| compound | space group | case | functional | remark | result |
|---|---|---|---|---|---|
| GaAlP2 | No. 26 | - | DFT-r2SCAN | - | atomic volume 20.4 Å³/atom |
| BiSbSe2Te | - | sheet, +3% biaxial strain in its plane | DFT-PBEsol | - | EA 5.15 eV |
| AlVGe2 | No. 160 | at p = 10 GPa | DFT-PBEsol | doubtful | mean density of states in a window of roughly ±0.2 eV centred on E_F 0.644 states/eV per atom |
| Cd2Zn3SeTe4 | R3m | at 1.5 GPa | B3LYP | - | calculated E_g (direct) 1.705 eV |
| Si2CGe | No. 156 | - | DFT (LDA) | - | mean density of states in a window of roughly ±0.2 eV centred on E_F 0.191 states/eV per atom |
| ZrAgGe | No. 139 | - | DFT-PBE | - | mean density of states in a window of roughly ±0.2 eV centred on E_F 0.285 states/eV per atom |
| rock-salt hafnium(IV) carbide | - | - | optB88-vdW | - | calculated electronic band gap 0.00 eV |
| MoPdSi | No. 216 | - | PET-OMat-S (machine-learned potential) | - | lowest zone-centre optic mode frequency (negative when imaginary) 182.6 1/cm |
| YVCoAg | No. 38 | - | DFT-PBE | - | D_calc 6.550 g/cc; average nearest-neighbor distance ⟨d_NN⟩ 2.485 Å; lattice constant a 4.491 Å; lattice parameter b 3.249 Å; unit-cell edge length c 10.66 Å; average distance from the Ag site to its 11 nearest neighbors 2.880 Å |
| Sr2HfRuO6 | No. 123 | (100) biaxial strain, ε = -1.6% | SevenNet-0 (machine-learned potential) | - | strain energy per atom 5.567 meV/atom; average in-plane stress (tensile positive) -4.221 GPa |
| AuCuSn2 | No. 164 | uniaxial strain ε = +1.2% along [0001] | DFT-PBE | - | calculated electronic band gap 0.00 eV |
| Nb2Mo2S5Se3 | No. 156 | - | PBE+D3(BJ) | - | atomic volume 18.9 Å³/atom |
| TaMoN2 | No. 44 | uniaxial strain ε = -1.2% along [010] | DFT-PBEsol | - | first-shell Ta bond distance (max.) 2.196 Å; mean lateral strain ε_lat 0.320 % |
| Sr2FeVO6 | No. 123 | at p = 4 GPa | DFT-PBEsol | - | lattice constant a 3.787 Å; unit-cell edge length c 7.533 Å; D_calc 5.810 g/cc; average nearest-neighbor distance ⟨d_NN⟩ 2.024 Å; shortest O–X distance (X in the first shell) 1.841 Å; first-shell O bond distance (max.) 1.925 Å |
| Mn2Fe2N | No. 51 | uniaxial strain ε = +1.5% along [010] | DFT-PBEsol | doubtful | first-shell Mn bond distance (max.) 1.873 Å; mean lateral strain ε_lat -0.242 % |
| PbGeSiO6 | P2 | on the lattice of SnGeSiO6 | DFT-PBE | - | electron band mass 0.68 mₑ |